formula  space group  system  functional  remark  result
LaRh$_{3}$Si$_{2}$(110) surface  #74  a half-occupied layer of Rh termination above Si  DFT-r2SCAN  -  surface energy 1.8 J/m²
Ba$_{3}$Sc$_{4}$O$_{9}$  #166  Mg$_{Sc}$, Wyckoff site 6c, atomic coordinates 0, 0, 0.28  r2SCAN with HSE06 band edges  -  N$_{unpaired}$ (q = +1) 0.00; N$_{unpaired}$ (q = 0) 1; N$_{unpaired}$ (q = -1) 0.00
Nb$_{2}$GaC  #160  -  DFT-r2SCAN  -  shortest Nb–C bond length 2.18 Å; shortest Nb–Ga bond length 2.82 Å
Ba$_{2}$HoRuO$_{6}$  #225  neutral Va$_{Ho}$, under holmium-rich conditions  DFT-r2SCAN  -  energy of formation 11.4 eV
Sr$_{2}$Zn$_{4}$Ga$_{3}$Sn(001) surface  #115  Sr termination above Ga  DFT-r2SCAN  -  work function 2.4 eV
V$_{2}$Pd$_{3}$(103) surface  #139  a half-occupied layer of Pd termination above V, Pd and Pd  DFT-r2SCAN  -  outward relaxation of surface Pd atoms relative to the slab center -0.10 Å
LaNiP(0001) surface  #194  a half-occupied layer of La termination above NiP  DFT-r2SCAN  -  isotropic surface stress f (tensile positive) 0.8 N/m
Ca5Ir3O12  P-62m  dilute Pt solute  DFT-r2SCAN  it replaces Ir; with a chemical potential of -1.1 eV for the replaced atom  solution enthalpy referenced to the pure solute element -0.66 eV
NaAlF$_{4}$(001) surface  #63  a half-occupied layer of F termination above NaAlF, from the bulk band edges  DFT-HSE06  -  electron affinity χ 2.2 eV
Sc$_{4}$P$_{3}$S(110) surface  #65  a half-occupied layer of PS termination above 2 Sc  DFT-r2SCAN  -  isotropic surface stress f (tensile positive) -0.6 N/m
GdTi0.5Mn0.5O3  Pnma  random alloy  r2SCAN+U  -  atomic volume 12 A^3/atom
TiSn3O8  Immm  O vacancy, site 8m at 0.24 0 0.19  DD-RSH-CAM  further charges may be stable  E(0/2+) - E$_{VBM}$ 3.56 eV; E$_{CBM}$ - E(0/2+) 1.36 eV
wurtzite BeO  P63mc  vacancy of Be next to a vacancy of O  PBE0  -  pairing energy (Va$_{Be}^{0}$ + Va$_{O}^{2+}$ → (Va$_{Be}$–Va$_{O}$)$^{2+}$, energy released on pairing) 1.58 eV; pairing energy (Va$_{Be}^{-}$ + Va$_{O}^{2+}$ → (Va$_{Be}$–Va$_{O}$)$^{+}$, energy released on pairing) 2.69 eV; pairing energy (Va$_{Be}^{2-}$ + Va$_{O}^{2+}$ → (Va$_{Be}$–Va$_{O}$)$^{0}$, energy released on pairing) 3.75 eV; pairing energy (Va$_{Be}^{2-}$ + Va$_{O}^{+}$ → (Va$_{Be}$–Va$_{O}$)$^{-}$, energy released on pairing) 2.25 eV; pairing energy (Va$_{Be}^{2-}$ + Va$_{O}^{0}$ → (Va$_{Be}$–Va$_{O}$)$^{2-}$, energy released on pairing) 0.46 eV
HfTiP(10$\bar{1}$0) surface  #189  Hf termination above P  DFT-r2SCAN  -  outward relaxation of surface Hf atoms relative to the slab center -0.14 Å
SrCaSi  #62  La$_{Sr}$, growth conditions giving the lowest defect formation energy  r2SCAN with HSE06 band edges  -  energy of formation for net charge +1 with the electron chemical potential at the VBM -0.41 eV; energy of formation for net charge 0 with the electron chemical potential at the VBM 0.44 eV
BaAu2O4  I41/a  Au vacancy  r2SCAN with HSE06 band edges  -  N$_{unpaired}$ (q = +1) 0.00; N$_{unpaired}$ (q = 0) 1; N$_{unpaired}$ (q = -1) 0.00; N$_{unpaired}$ (q = -2) 1; N$_{unpaired}$ (q = -3) 0.00